Calculated properties

* cubic perovskite CaTiO₃, Ti_Ca⁰ defect, supercell of 40 atoms: optB86b-vdW+U maximum local spin moment 1.712 Bohr magnetons